First-principles data

CO2 (space group P42/mnm, no. 136) | DFT-LDA | average electron effective mass 0.84 m_0